Calculated properties

r2SCAN gives TaNb$_2$Si$_2$ (P4/mbm) a modulus of rigidity of 127 GPa and a Young modulus of 318 GPa.

r2SCAN+rVV10 gives PtCuSn$_2$ (P-3m1) (remark: with most of the surface rearranged) an elongation ratio of the Wulff shape of 1.15, a flatness of the Wulff construction of 1, a surface area fraction of the dominant form on the equilibrium crystal shape of 31 %, a mean surface energy of the equilibrium morphology of 1.272 J m-2, a formation energy ΔE$_f$ for a 5 nm crystallite of -0.146 eV atom⁻¹ and an equilibrium crystal shape (ECS) sphericity Ψ of 0.95.

r2SCAN predicts that the (111) face of BiIn$_{28}$Ga$_3$O$_{48}$ (P-1) has a surface formation energy of 0.99 J m-2.

r2SCAN predicts that Fe$_8$Zn (I4/mmm) has a total magnetic moment per atom of 2.34 Bohr magnetons per atom.

HSEsol gives MgCd2Te3 (Cc) a volume per atom of 33.7 Å³/atom.

r2SCAN+rVV10 gives Ga$_8$SnGeSb$_4$Te$_2$ (P-42m) a total magnetic moment per atom of 0.00 Bohr magnetons per atom.

r2SCAN gives PdSi15C16 (Cm) a total magnetic moment per atom of 0.00 Bohr magnetons per atom.

HSE06 gives AuMo$_7$Se$_{16}$ (P1) a calculated band gap E$_g$ of 0.50 eV.